formula; system; method; shortest Hf-Mo distance from the solute [Å]; Bader charge of the Hf solute [e]; Voronoi volume of the Hf solute [Å³]
Hf at the Σ5 symmetric tilt grain boundary with [001] tilt axis and (210) GB plane in bcc Mo; solute at its minimum-energy site, area per solute 0.89 nm²; DFT-r2SCAN; 2.82; 1.31; 19.0